{"compound": "MgTiAl2", "space_group": "P4/mmm", "method": "r2SCAN", "magnetization M [μ_B/atom]": 0.00}
{"compound": "PbMgFe2O6", "space_group": "R3", "method": "r²SCAN+U", "electron density-of-states effective mass [m_e]": 0.27, "effective conduction band density of states (300 K) [cm^-3]": 3.5e+18, "splitting between the lowest CB and the next like-spin CB [eV]": 1.46, "spin splitting between the conduction band edges [eV]": 0.24, "hole effective mass mh* [m_e]": 2.3, "density of states effective mass of holes [m_e]": 3.9}
{"compound": "Ba2Au4SnBi3", "space_group": "P-4m2", "method": "r²SCAN+rVV10", "real part of the dielectric function at 633 nm": -1.5, "dielectric loss factor ε″ at 633 nm wavelength": 19}
{"compound": "CrPt5Sb", "space_group": "P4/mmm", "method": "r2SCAN", "real part of the dielectric function at 633 nm": -2.8, "dielectric loss factor ε″ at 633 nm wavelength": 33}
{"compound": "InHfSe2", "space_group": "R3m", "method": "r²SCAN+rVV10", "Hf quadrupolar coupling magnitude [MHz]": 571, "highest NQR transition frequency for Hf [MHz]": 122}
{"compound": "MgPdAgGa", "space_group": "F-43m", "method": "r2SCAN", "ΔHf [eV atom⁻¹]": -0.41}
{"compound": "La2Ni3RhAs4", "space_group": "P-4m2", "method": "r2SCAN", "ΔHf [eV atom⁻¹]": -0.95}
{"compound": "AgNpBr5", "space_group": "C2/c", "method": "r²SCAN+rVV10", "Np-projected spin moment magnitude from a calculation with spin-orbit coupling [Bohr magnetons]": 2.82}
{"compound": "Pd14CuIn", "space_group": "Amm2", "method": "r2SCAN", "computed band gap [eV]": 0.00}
{"compound": "La2HfRh4As3", "space_group": "P-4m2", "method": "r2SCAN", "ħω_p [eV]": 1.84, "root-mean-square Fermi velocity [×10⁵ m/s]": 2.07, "λ × ρ0 [×10⁻¹⁶ Ω m²]": 33.8, "lowest Drude plasma frequency [eV]": 1.65, "maximum plasma frequency [eV]": 1.93, "resistivity–mean free path product along the best axis [×10⁻¹⁶ Ω m²]": 30.0}
{"compound": "Sr2Au3Ga4Sb", "space_group": "P-4m2", "method": "r2SCAN", "spectral width of the hyperbolic regime [eV]": 0.00, "average interband ε₂ between 800 and 2500 nm": 47}
{"compound": "Y2Cu3", "space_group": "Cmcm", "method": "r2SCAN", "modulus of rigidity [GPa]": 18.1, "Young modulus [GPa]": 50.4, "Poisson's ratio (μ)": 0.39, "D_calc [g/cc]": 6.24, "bulk modulus of elasticity [GPa]": 75.6, "AU": 0.23}
{"compound": "La4Sb3Te", "space_group": "I4/mmm", "system": "121Sb Mössbauer spectroscopy", "method": "r²SCAN+rVV10", "site-averaged isomer shift δIS (rel. to InSb) [mm/s]": 1.11}
{"compound": "NbV2O6", "space_group": "P1", "method": "HSE06", "computed band gap [eV]": 2.40}
{"compound": "Zn3AsBr3", "space_group": "Pm", "method": "r²SCAN+rVV10", "hole mass along the b-axis [m_e]": 0.15, "hole effective mass at 4° from the normal to the ab plane [m_e]": 2.5, "hole band mass in a direction inclined at 4° to [100] [m_e]": 2.6}
{"compound": "MgZr2Sn", "space_group": "I4/mmm", "method": "r2SCAN", "average volume of magnesium atoms by Bader partitioning [Å3]": 6.5, "average volume of zirconium atoms by Bader partitioning [Å3]": 22.1, "average volume of tin atoms by Bader partitioning [Å3]": 34.6}